compound	case	method	result
second transition state in the aqueous cleavage of the Si-Si bond of Si(SiH₃)(OH)₂-SiH₃ (a cluster model of silicon) by water	4 further explicit waters, in pure water, direct path with no adduct; at this point: H transfer	B3LYP-D4/C-PCM	silicon–silicon separation along the bond to the leaving group 4.189 Å; magnitude of the imaginary wavenumber 552 cm-1
second transition state of HF-induced Si-Si bond cleavage in the Si cluster model SiH₂(SiH₃)-SiH₃ in aqueous solution	2 further explicit waters, etchant at 1 mol/L, associative path; at this point: Si-Si breaks and H transfer	B3LYP-D4/C-PCM	silicon–silicon separation along the bond to the leaving group 2.739 Å; magnitude of the imaginary wavenumber 102 cm-1
second intermediate in the aqueous cleavage of the Si-Si bond of SiH₂(SiH₃)-SiH₃ (a cluster model of silicon) by F⁻	2 further explicit waters, etchant at 1 mol/L, associative path; at this point: with the bond broken and a new group on the center	B3LYP-D4/C-PCM	silicon–silicon separation along the bond to the leaving group 4.190 Å; d(Si–F) of the new bond 1.673 Å; ∠(new bond, bond to LG) 97 degrees
transition state in the aqueous cleavage of the Si-Si bond of SiH(SiH3)2-SiH3 (a cluster model of silicon) by water	no further explicit waters, etchant at 1 mol/L, direct path with no adduct; at this point: Si-O forms, Si-Si breaks and H transfer	B3LYP-D4/C-PCM	silicon–silicon separation along the bond to the leaving group 3.120 Å; magnitude of the imaginary wavenumber 224 cm-1; interatomic distance r(Si-O) for the developing bond 1.832 Å; angle between the incoming and leaving groups at the reaction center 73 degrees
fourth transition state in the aqueous cleavage of the Si-Si bond of SiF3-SiH2F (a cluster model of silicon) by HF2⁻	3 further explicit waters, etchant at 1 mol/L, associative path; at this point: Si-Si breaks and H transfer	B3LYP-D4/C-PCM	silicon–silicon separation along the bond to the leaving group 3.177 Å; magnitude of the imaginary wavenumber 68 cm-1
third transition state in the aqueous cleavage of the Si-Si bond of Si(OH)3-Si(SiH3)2GeH3 (a cluster model of SiGe) by OH⁻	3 further explicit waters, etchant at 1 mol/L, associative path; at this point: H transfer	B3LYP-D4/C-PCM	silicon–silicon separation along the bond to the leaving group 3.941 Å; magnitude of the imaginary wavenumber 1391 cm-1
gas-phase reaction between WOF₄ and Si₂H₆ yielding the addition product W(SiH₃O)(SiH₃)F₄	-	ωB97X-D3(BJ)	silicon–silicon distance for the ruptured bond in the reaction product 3.84 Å; Mayer bond index of the former Si–Si bond in the product 0.00; newly formed W–Si bond distance in the product 2.57 Å; Mayer bond order of the new W-Si bond in the product 0.97; newly formed Si–O bond distance in the product 1.68 Å; Mayer bond order of the new Si-O bond in the product 0.91
intermediate in the aqueous oxidation of SiF₃-SiH(SiH₃)₂ (a cluster model of silicon) by HO₂⁻ at the Si-Si bond	3 further explicit waters, etchant at 1 mol/L, multistep oxidation; at this point: adduct	B3LYP-D4/C-PCM	silicon–silicon separation along the bond to the leaving group 2.360 Å; d(Si–O) of the new bond 1.770 Å; ∠(new bond, bond to LG) 86 degrees
first transition state in the aqueous oxidation of the Si-Si bond of Si(OH)2-Si on an edge of a ten-atom cage cut from silicon and capped with H, as on a (100) face (a cluster model of silicon) by H2O2 with NH3	3 further explicit waters, etchant at 1 mol/L, its parts already together, multistep oxidation; at this point: Si-O forms	B3LYP-D4/C-PCM	silicon–silicon separation along the bond to the leaving group 2.395 Å; magnitude of the imaginary wavenumber 146 cm-1; interatomic distance r(Si-O) for the developing bond 2.340 Å; angle between the incoming and leaving groups at the reaction center 173 degrees
first transition state in the aqueous cleavage of the Si-Si bond of Si(OH)F-Si on an edge of a ten-atom cage cut from silicon and capped with H, as on a (100) face (a cluster model of silicon) by acid hydrolysis with H3O⁺	3 further explicit waters, etchant at 1 mol/L, associative path; at this point: Si-O forms	B3LYP-D4/C-PCM	silicon–silicon separation along the bond to the leaving group 2.347 Å; magnitude of the imaginary wavenumber 76 cm-1; interatomic distance r(Si-O) for the developing bond 2.775 Å; angle between the incoming and leaving groups at the reaction center 80 degrees
the second transition state in the aqueous oxidation of the Si-Si bond of Si(OH)2-Si on an edge of a ten-atom cage cut from silicon and capped with H, as on a (100) face (a cluster model of silicon) by H2O2 with HF	3 further explicit waters, etchant at 1 mol/L, its parts already together, multistep oxidation; at this point: Si-O forms, Si-Si breaks, O-O breaks and 2 H transfers	B3LYP-D4/C-PCM	silicon–silicon separation along the bond to the leaving group 2.503 Å; magnitude of the imaginary wavenumber 337 cm-1
intermediate in the aqueous cleavage of the Si-Si bond of SiH2-SiH2 in the ring SiH2(SiH2)5 (a cluster model of amorphous silicon) by HF	3 further explicit waters, etchant at 1 mol/L, associative path; at this point: adduct	B3LYP-D4/C-PCM	silicon–silicon separation along the bond to the leaving group 2.352 Å; d(Si–F) of the new bond 1.897 Å; ∠(new bond, bond to LG) 90 degrees
third transition state in the aqueous cleavage of the Si-Si bond of Si(OH)3-SiH2F (a cluster model of silicon) by HF	3 further explicit waters, etchant at 1 mol/L, associative path; at this point: 3 H transfers	B3LYP-D4/C-PCM	silicon–silicon separation along the bond to the leaving group 4.089 Å; magnitude of the imaginary wavenumber 753 cm-1
intermediate in the aqueous cleavage of the Si-Si bond of SiF3-SiH3 (a cluster model of silicon) by water (helped by H3PO4)	3 further explicit waters, etchant at 1 mol/L, associative path; at this point: adduct	B3LYP-D4/C-PCM	silicon–silicon separation along the bond to the leaving group 2.346 Å; d(Si–O) of the new bond 1.692 Å; ∠(new bond, bond to LG) 125 degrees
the second intermediate in the aqueous oxidation of the Si-Si bond of SiF3-SiF3 (a cluster model of silicon) by peracetic acid	3 further explicit waters, etchant at 1 mol/L, multistep oxidation; at this point: with the bond whole	B3LYP-D4/C-PCM	silicon–silicon separation along the bond to the leaving group 2.345 Å
second transition state in the aqueous cleavage of the Si-Si bond of SiH(SiH₃)₂-SiH₃ (a cluster model of silicon) by HF₂⁻	2 further explicit waters, etchant at 1 mol/L, associative path; at this point: Si-Si breaks	B3LYP-D4/C-PCM	silicon–silicon separation along the bond to the leaving group 2.763 Å; magnitude of the imaginary wavenumber 122 cm-1
second transition state in the aqueous oxidation of the Si-Si bond of Si(OH)₃-Si(SiH₃)₃ (a cluster model of silicon) by H₂O₂	3 further explicit waters, etchant at 1 mol/L, multistep oxidation; at this point: Si-O forms, Si-Si breaks, O-O breaks and 2 H transfers	B3LYP-D4/C-PCM	silicon–silicon separation along the bond to the leaving group 2.463 Å; magnitude of the imaginary wavenumber 416 cm-1
third transition state in the aqueous cleavage of the Si-Si bond of SiF3-SiF3 (a cluster model of silicon) by water	3 further explicit waters, in pure water, associative path; at this point: Si-Si breaks	B3LYP-D4/C-PCM	silicon–silicon separation along the bond to the leaving group 3.264 Å; magnitude of the imaginary wavenumber 55 cm-1
second intermediate in the aqueous cleavage of the Si-Si bond of SiH2(OH)-Si(SiH3)2GeH3 (a cluster model of SiGe) by HF2⁻	3 further explicit waters, etchant at 1 mol/L, associative path; at this point: with the bond broken and a new group on the center	B3LYP-D4/C-PCM	silicon–silicon separation along the bond to the leaving group 4.776 Å; d(Si–F) of the new bond 1.631 Å; ∠(new bond, bond to LG) 144 degrees